Calculated properties

PBEsol gives hexagonal digallium trisulfide (P6_1) a direction-averaged hole mass mh (harmonic mean) of 0.761 m_0. r2SCAN gives SnZnSeTe (Cc) (remark: doubtful: it relaxed to a cell whose proportions differ from the given one's by over 8%) a direction-averaged hole mass mh (harmonic mean) of 0.445 m_0. Experiment gives PbTe (Fm-3m) a hole mass of 0.2 m_e (overall value). r2SCAN predicts that lead monotelluride (P6_3/mmc) has a direction-averaged hole mass mh (harmonic mean) of 0.222 m_0. N12 gives BaCu2TiS4 (I222) a direction-averaged hole mass mh (harmonic mean) of 0.533 m_0.